monoclinic Na₂BeSiO₄ (P2₁/c, no. 14), silicon antisite on the beryllium site
functional: DFT-HSE06
remark: further charges may be stable
(2+/0) transition level above the valence band: 4.58 eV
(2+/0) transition level below the conduction band: 1.95 eV